Computed values

| Compound | Symmetry | System | Functional | Remark | Highest zone-center phonon [cm-1] |
|---|---|---|---|---|---|
| Ba2MgO3 | Immm | - | DFT (PBEsol) | without LO-TO splitting | 415 |
| inverse perovskite PbSr3O | - | -2% (110) biaxial strain | DFT (PBEsol) | without LO-TO splitting | 274 |
| InCuBa | P-6m2, #187 | - | DFT (PBEsol) | without LO-TO splitting | 145 |
| Ga5NAs4 | I-4, #82 | - | r2SCAN meta-GGA | without LO-TO splitting | 522 |
| Cs2K2ZnSb2 | R-3m | - | SevenNet-0 (machine-learned potential) | without LO-TO splitting | 240 |
| BiCu2LaO2Se2 | P4mm, #99 | +1.5% (100) biaxial strain, out-of-plane dimension fixed | DFT (PBEsol) | without LO-TO splitting | 411 |
| Ca3GeO | Imma, #74 | +2.25% (001) biaxial strain | r2SCAN meta-GGA | without LO-TO splitting | 376 |
| ordered Ge0.5Si0.5S2 | I-4, #82 | - | PET-OMat-S (machine-learned potential) | without LO-TO splitting | 508 |
| CuNiBa | P-6m2, #187 | - | PET-OMat-S (machine-learned potential) | without LO-TO splitting | 191 |
| pirquitasite (SnZnAg2S4) | I-4, #82 | - | r2SCAN meta-GGA | without LO-TO splitting | 340 |
| ordered Si0.5Ge0.125Sn0.375 | R3m, #160 | - | r2SCAN meta-GGA | without LO-TO splitting | 450 |
| SnHgAg2S4 | I-42m, #121 | -0.5% uniaxial strain parallel to [001] | DFT (PBEsol) | without LO-TO splitting | 326 |
| Nb7Au | P4/mmm | at 4 GPa | DFT (PBEsol) | without LO-TO splitting | 252 |
| IrBaF6 | R-3m, #166 | -1.5% (11-20) biaxial strain | SevenNet-l3i5 (machine-learned potential) | without LO-TO splitting | 582 |
| La2MnO4 | I4/mmm | - | PET-OMat-S (machine-learned potential) | not the ground state; without LO-TO splitting | 498 |
| ordered ScTe0.5Se1.5 | P1, #1 | - | DFT (PBEsol) | without LO-TO splitting | 280 |